Calculated properties

Ag₂HgSnSe₂Te₂ (C2, no. 5), Mn dopant on an Ag site (Mn_Ag), 1 out of 8 / r2SCAN (remark: doubtful: the moment doesn't fit the electron count, so bands are partly filled on this k-mesh) / net spin magnetisation per cell: 4.627 Bohr magnetons / largest local magnetic moment (spin contribution): 4.387 Bohr magnetons
La₉Co₂Sn₃ (P-3m1, no. 164), neutral missing Sn atom (v_Sn) (site 1 of 2), 28-atom cell, μi = μi(pure element) / HSE06 (remark: doubtful: it includes the strain energy of another functional's geometry) / defect formation enthalpy ΔHf: 3.86 eV
YPdZn (P31m), Au substituting for Zn, 1 in 9 / PET-OMat-S (machine-learned potential) / substitution energy: -0.45 eV
(010) Pb₃Sn₂S₅ surface (C2/m, no. 12), 8.2 Å thick / HSE06 / calculated band gap: 1.57 eV